crystal & system & method & remark & result \\
\hline
Si(100)-(2×1) with a monolayer of hydrogen (one H on every dimerized Si) & reaction Si-H* + MgCp2 → Si-C5H5* + MgH(C5H5) (ligand's swap with surface hydrogen), 1.18 nm² cell & RPBE//r2SCAN+rVV10 & not checked against measurements & activation energy E$_a$ measured from the adsorbed state 1.90 eV; saddle-point energy relative to the reactant asymptote 2.24 eV; reverse barrier height measured from the adsorbed product state 0.23 eV; overall barrier height including desorption, max(E$_j$ − E$_i$) over all states i and later states j 2.24 eV \\
pristine Mo(110) & band of the C-H stretch of CH3 bonded to Al and Mo (the higher in wavenumber of 2 such; one mode per cell) at the reacting site after the step AlMe3 → AlMe2* + Me*, 1.1 nm² cell & rev-vdW-DF2 & such values missed their lab check in r2SCAN+rVV10; the product may have lower forms & ω$_{harm}$ 2930 cm^-1 \\